Computed values

HISS gives CaNiSi$_{2}$ (R$\bar{3}$m) a Θ$_{D}$ (elastic) of 490.0 K.

HSE06+D3(BJ) gives ordered Nb$_{0.5}$Ta$_{0.5}$S$_{1.75}$Te$_{0.25}$ (Pm) a computed E$_{gap}$ of 0.00 eV.